First-principles data

Task: estimate the HSE06 at r²SCAN's lattice result for a pair made of a vacant B site and an O-for-N substitution in zinc-blende BN (charge -2, C3v symmetry).
Answer: mean O–B distance (defect O to 3 B neighbours) 1.517 angstrom